First-principles data

With HSE06, we obtain for an Y_Zr center in zircon (ZrSiO₄) (charge +1, spin 1, about C1 symmetry, nucleus: O with 1 Si at 1.60 Å, 1 Zr at 2.17 Å and 1 Y at 2.34 Å, 3.15 Å from the atom with the most spin) a ¹⁷O HFC principal value A_ii (lowest in magnitude) of 4.15 MHz, an intermediate-magnitude principal value of the ¹⁷O hyperfine tensor of 4.29 MHz, a ¹⁷O principal hyperfine coupling constant (largest in magnitude) of -13.9 MHz and a core-polarization contribution to the ¹⁷O isotropic hyperfine coupling constant of 4.99 MHz.
With r2SCAN ΔSCF on HSE06 geometries, we obtain for an O atom (bonded to 3 La at 2.31 to 2.36 Å; 3.9 Å from the defect's centre; 6.3 Å into the amorphous La2O3 from the interface) at an O vacancy (charge +2; 3.5 Å into the amorphous La2O3 from the interface) in a stack of amorphous La₂O₃ film on amorphous HfO₂ (remark: atoms' shifts narrowly missed their lab check; one small model of the interface; includes a wider rearrangement of the stack) an O 1s core-level shift with respect to the mean binding energy in the interior of a-La₂O₃ without the defect of 0.07 eV.
With r2SCAN with HSE06 band edges, we obtain for interstitial Ag in PbZrO3 (Pbam) (remark: a lower state may be missing; the carriers may be the host's own) a ZPL for capture of a valence-band hole (initial charge state -1) of 3.01 eV, a d_FC (hole capture, initial charge state -1) of 0.76 eV, an average phonon energy for hole capture in charge state -1 of 47 meV, a Huang–Rhys factor (lower bound) for hole capture in the -1 charge state of 16.3, a crossing-point barrier for nonradiative multiphonon hole capture by the center in charge state -1 of 1.65 eV and a spectral width of the emission at T = 300 K (h⁺ capture, initial q = -1) of 0.53 eV.
With B2GP-PLYP-D3(BJ)//ωB97X-D3(BJ), we obtain for the gas-phase dissociative ionization e⁻ + IrCp(CO)(thf) → IrCp(CO)⁺ + THF + 2 e⁻ (thf: tetrahydrofuran) (remark: not checked against measurements) a thermodynamic energy threshold E_thr at 0 K of 8.28 eV.
Calculations on the fcc Cu Σ5(001) twist GB with Ta solute (substituting for Cu, 3.13 solute atoms per nm²) with PBEsol + Landauer transport (remark: the same calculation in r2SCAN missed its lab check on pure metals' clean boundaries; may not be converged) yield an additional specific resistance due to the solute of 0.861 fΩ m², an area-specific resistance of 1.02 fΩ m², a mean electron reflection probability of 53.2 % and a Landauer conductance per unit cross-sectional area of 0.5205 ×10¹⁵ S/m².
With r2SCAN ΔSCF on r2SCAN+rVV10 geometries, we obtain for an O atom (in a molecule with no bond to the surface; bonded to H and C; donating an H bond to O) of intact adsorbed acetic acid on α-SiO₂(0001) (quartz) with 9.7 geminal Si–OH groups per nm² (coverage 0.70 per nm²) (remark: not checked against measurements) an O 1s core-level shift with respect to the O atom bound to H and C in gaseous AcOH of -0.27 eV, an initial-state term of the O 1s core-level binding-energy shift relative to O with H and C neighbours in gaseous AcOH of 0.82 eV and a final-state (screening) part of the O 1s shift relative to O bonded to H and C in gaseous AcOH of -1.09 eV.
Calculations on the reaction NH* → H* + N* on Al/Cu-terminated θ-CuAl2(101) with harmonic transition-state theory on RPBE//rev-vdW-DF2 yield a log10(k_f/s⁻¹) at 200 °C of -0.6, a log10(k_f/s⁻¹) at 300 °C of 1.8 and a log10(k_f/s⁻¹) at 400 °C of 3.5.
Calculations on Al(CH₃)₃ on Al/Ir-terminated IrAl(110) with 7.8 preadsorbed Cl atoms/nm² (1.02 nm² cell) with RPBE//rev-vdW-DF2 (remark: the same calculation in rev-vdW-DF2 missed its lab check on clean surfaces; the layer rearranges into a higher form than its reference, and a lower one may exist; it may split as it lands) yield an adsorption energy (negative values indicate binding) of 0.37 eV.